hydroxylated (101) face of α-cristobalite SiO2 with 4.9 OH nm⁻² present as single silanols, band of the symmetric C-H stretch of CH3 bonded to Si (3 modes per cell) at the reacting site after the step O-H* + SiMe3(NMe2) → O-SiMe3* + HNMe2, simulation cell of 1.6 nm² by rev-vdW-DF2 (remark: such values missed their lab check in r2SCAN+rVV10; the product may have lower forms) -> harmonic wavenumber (intensity-weighted mean) 2928 cm-1
β-phase Si3N4 (0001) surface with areal densities of 6.0 NH2/nm² and 6.0 NH/nm², band of the symmetric C-H stretch of CH2 bonded to two C (one mode per cell) at the reacting site after the step N-H* + Si(nPr)(OMe)3 → N-Si(nPr)(OMe)2* + MeOH, simulation cell of 1.5 nm² by r²SCAN+rVV10 (remark: such values missed their lab check in r2SCAN+rVV10; the product may have lower forms) -> harmonic wavenumber 3011 cm-1, anharmonic wavenumber (Morse estimate) 2879 cm-1, harmonic wavenumber with D in place of H 2190 cm-1
bare Ru(0001), band of the symmetric C-H stretch of CH2 bonded to C and three Ru (one mode per cell) at the reacting site before the step Et* → CH2=CH2* + H* (earlier: Et is adsorbed alone), 1.0 nm² cell by rev-vdW-DF2 (remark: such values missed their lab check in r2SCAN+rVV10) -> harmonic wavenumber 2337 cm-1